First-principles data

Within r2SCAN+rVV10, one CH4 molecule in hydrogenated amorphous silicon carbide (a-SiC:H, 42 at.% H, Si40C44H60 cell) (at the migration bottleneck of one glass model, centred 1.55 Å from the nearest atom before gas insertion, tightest contact 1.59 Å from guest H to host H) (remark: the glass is a bond-switching model) is found to have a hop distance over the barrier of 2.5 Å, a maximum net displacement of a glass atom in the jump over the barrier of 1.2 Å, an E_m of that single hop from its higher-energy site (coarser settings) of 0.47 eV and a ΔE‡ for that one hop from the deeper to the shallower site (coarser settings) of 0.58 eV. Ru(PF3)5(a) → Ru(PF3)4(a) + PF3(a) on nitrogen-precovered ruthenium (0001) at 3.8 N nm⁻² (slab area 1.59 × 10⁻¹⁴ cm² per cell) was studied in RPBE//rev-vdW-DF2 (remark: the barrier may be too high, as the path starts above the reactants' lowest state; further bonds break past the saddle), where its energy of the activated complex relative to the reactant in the gas phase equals 3.09 eV.